Compound & Method & Remark & Thermodynamic threshold energy at 0 K [eV] \\
\hline
the gas-phase dissociative electron attachment e⁻ + AlMe2(AsH3) → AlMe2⁻ + AsH3 & PBE0-D3(BJ)//ωB97X-D3(BJ) & not checked against measurements & -0.40 \\